orthorhombic CaSn (101) surface (Cmcm, no. 63); PBEsol; work function 3.73 eV
orthorhombic Zr₃ZnO (010) surface (Cmcm, no. 63); r²SCAN; work function 3.51 eV
Mn2Ga9 (P21/c), (100) surface; r²SCAN; work function 4.23 eV
orthorhombic La₂Os (011) surface (Pnma, no. 62); r²SCAN; work function 2.44 eV